* FeO(OH) (P1): r²SCAN ρ 4.04 g cm⁻³, E_coh per atom 4.54 eV atom⁻¹ [experiment: FeO(OH) (goethite, Pnma): density 4.37 g/cm³ (mineral specific gravity)]
* NbNI (Pmmn): r2SCAN+rVV10 ρ 5.88 g cm⁻³, E_coh per atom 5.29 eV atom⁻¹, density of states at the Fermi level 0.259 per eV per atom
* Lu2RbF7 (C2/m): r2SCAN+rVV10 ρ 7.36 g cm⁻³, energy relative to competing phases 96 meV atom⁻¹, E_coh per atom 5.73 eV atom⁻¹
* Ir6GdB3 (P-6): r²SCAN ρ 16.66 g cm⁻³, energy relative to competing phases 69 meV atom⁻¹, E_coh per atom 6.96 eV atom⁻¹, density of states at the Fermi level 0.33 per eV per atom
* Fe2TiNa4As4 (I-42m): r2SCAN+rVV10 ρ 3.98 g cm⁻³, energy relative to competing phases 65 meV atom⁻¹, E_coh per atom 3.37 eV atom⁻¹
* GaPdCuGeSe4 (I-4): r2SCAN+rVV10 ρ 5.81 g cm⁻³, energy relative to competing phases 174 meV atom⁻¹, E_coh per atom 3.61 eV atom⁻¹, density of states at the Fermi level 0.02 per eV per atom
* AcMn4Sn2 (P42/mnm): r²SCAN ρ 7.33 g cm⁻³, E_coh per atom 3.56 eV atom⁻¹, density of states at the Fermi level 0.354 per eV per atom
* ThMgF6 (R-3), no spin: r2SCAN+rVV10 ρ 5.28 g cm⁻³, E_coh per atom 5.84 eV atom⁻¹
* RbAuI3 (C2/m): r²SCAN ρ 5.22 g cm⁻³, energy relative to competing phases -12 meV atom⁻¹, E_coh per atom 2.37 eV atom⁻¹
* WTi (Fd-3m): r²SCAN ρ 11.93 g cm⁻³, E_coh per atom 6.34 eV atom⁻¹, density of states at the Fermi level 1.38 per eV per atom
* BaRuH8 (I-4m2): r²SCAN ρ 3.92 g cm⁻³, energy relative to competing phases -27 meV atom⁻¹, E_coh per atom 3.03 eV atom⁻¹
* RbNa2Mo3As3 (P21/m), no spin: r²SCAN ρ 4.70 g cm⁻³, E_coh per atom 3.52 eV atom⁻¹
* rock-salt ZrC (Fm-3m): PBE ρ 6.57 g cm⁻³, energy relative to competing phases -49 meV atom⁻¹, E_coh per atom 7.89 eV atom⁻¹, density of states at the Fermi level 0.15 per eV per atom [experiment: density 6.73 g/cm³ (cubic, 293 K), cohesive energy 7.875 eV per atom (NaCl type)]
* ordered LiMg0.5Cd0.5P (P-4m2): r²SCAN ρ 3.21 g cm⁻³, energy relative to competing phases 1 meV atom⁻¹, E_coh per atom 2.85 eV atom⁻¹
* Zr3Rh2IrBi3 (Cc): r2SCAN+D4 ρ 10.95 g cm⁻³, energy relative to competing phases 0 meV atom⁻¹
* Mn2Ni4AlSb (P4/mmm): r²SCAN ρ 8.00 g cm⁻³, energy relative to competing phases 73 meV atom⁻¹, E_coh per atom 4.24 eV atom⁻¹, density of states at the Fermi level 0.55 per eV per atom
* Ca4OF6 (P42/nmc): r²SCAN ρ 3.05 g cm⁻³, energy relative to competing phases 26 meV atom⁻¹, E_coh per atom 5.53 eV atom⁻¹
* LiInSe2 (R-3m): r2SCAN+rVV10 ρ 5.45 g cm⁻³, energy relative to competing phases 36 meV atom⁻¹, E_coh per atom 3.41 eV atom⁻¹ [experiment: LiInSe2 (orthorhombic, Pna21): density 4.47 g/cm³]
* CuBaAs (P63/mmc): r2SCAN+rVV10 ρ 6.18 g cm⁻³, energy relative to competing phases -43 meV atom⁻¹, E_coh per atom 4.05 eV atom⁻¹, density of states at the Fermi level 0.07 per eV per atom
* Y2Co3Ni (R-3m): r²SCAN ρ 7.38 g cm⁻³, E_coh per atom 4.69 eV atom⁻¹, density of states at the Fermi level 0.30 per eV per atom
* MgN2O6 (I-42d): PBE ρ 1.77 g cm⁻³, energy relative to competing phases 22 meV atom⁻¹, E_coh per atom 4.29 eV atom⁻¹ [experiment: MgN2O6 (cubic, Pa-3): density 2.3 g/cm³ (approximate)]
* Ga2Mg4Y2Si (Pm): r²SCAN ρ 3.83 g cm⁻³, energy relative to competing phases 13 meV atom⁻¹, E_coh per atom 3.29 eV atom⁻¹, density of states at the Fermi level 0.11 per eV per atom
* BeRhDy (P63/mmc): PBE ρ 8.65 g cm⁻³, energy relative to competing phases 33 meV atom⁻¹, density of states at the Fermi level 0.66 per eV per atom
* Ti5Cu13Se16 (I-4): r2SCAN+rVV10 ρ 5.46 g cm⁻³, energy relative to competing phases 29 meV atom⁻¹, E_coh per atom 4.23 eV atom⁻¹